Calculated properties

SnCSi6 (P-42m) was studied in r²SCAN, where its theoretical density equals 3.327 g cm⁻³, its average distance from each atom to its closest neighbor equals 2.167 Å, its unit cell dimension a equals 5.341 Å, its c-axis length equals 5.235 Å and its mean bond length between the C site and its 4 nearest neighbours equals 2.025 Å.